DFT results

We ran rev-vdW-DF2 on the dissociation of adsorbed HCOOH into adsorbed COOH and H on Cl-precovered Mo(321) (7.2 Cl atoms per nm²) (slab area 1.11 × 10⁻¹⁴ cm² per cell) (remark: this method missed its lab check on clean surfaces' barriers; the barrier may be too high, as the path starts above the reactants' lowest state) and found that its reverse Ea relative to isolated adsorbed products is 1.13 eV and its ΔEa,app (covered − clean), with gas-phase reference states is 0.98 eV.